{"formula": "InB3P2Sb2", "sg": "P-4m2, tetragonal", "xc": "HSE06 hybrid DFT", "frequency of the lowest Γ-point optical mode (negative values denote imaginary frequencies) [cm-1]": 78.04}
{"formula": "Cd4MgSeTe4", "sg": "I-4m2", "xc": "PET-OMAD-S (machine-learned potential)", "frequency of the lowest Γ-point optical mode (negative values denote imaginary frequencies) [cm-1]": 27.39}
{"formula": "Pd2CuGa", "sg": "P4/mmm, tetragonal", "xc": "r2SCAN meta-GGA", "frequency of the lowest Γ-point optical mode (negative values denote imaginary frequencies) [cm-1]": 111.3}
{"formula": "ScAl2N3", "sg": "I-4m2, tetragonal", "case": "-1.5% uniaxial strain along [100]", "xc": "r2SCAN meta-GGA", "frequency of the lowest Γ-point optical mode (negative values denote imaginary frequencies) [cm-1]": 207.1, "average κL at 300 K [W m-1 K-1]": 99.38, "in-plane (⊥ c) lattice thermal conductivity at 300 K [W m-1 K-1]": 123.8, "κl,avg (300 K, no isotope scattering) [W m-1 K-1]": 99.46}